Calculated properties

Calculations on Mo-substituted ZnO (P63mc, Zn-site dopant fraction 2.08%, dopant density 8.8×10²⁰ cm⁻³) (without spin-orbit coupling, periodic arrangement of neutral dopant atoms, undoped bulk r2SCAN cell dimensions) with TASK on r2SCAN geometries (remark: not checked against measurements) yield a mean energy of the second-lowest majority-spin Mo d level in the conduction band (above the valence band edge) of 3.77 eV, a bottom of the second-lowest majority-spin Mo d level in the conduction band (above the valence band edge) of 3.61 eV, a top of the second-lowest majority-spin Mo d level in the conduction band (above the valence band edge) of 4.00 eV, a filling of the second-lowest majority-spin Mo d level in the conduction band of 0.0 % and a share on Mo of the second-lowest majority-spin Mo d level in the conduction band of 50 %.

Calculations on ZnO (P63mc) with Mo on 6.25% of the Zn sites (2.6×10²¹ cm⁻³) (periodic array of neutral dopants, at the undoped r2SCAN lattice, no spin-orbit coupling) with DFT-r2SCAN (remark: not checked against measurements) yield a mean energy of the second-lowest majority-spin Mo d level in the conduction band (above the valence band edge) of 2.86 eV, a bottom of the second-lowest majority-spin Mo d level in the conduction band (above the valence band edge) of 2.50 eV, a top of the second-lowest majority-spin Mo d level in the conduction band (above the valence band edge) of 3.16 eV, a filling of the second-lowest majority-spin Mo d level in the conduction band of 68 % and a share on Mo of the second-lowest majority-spin Mo d level in the conduction band of 65 %.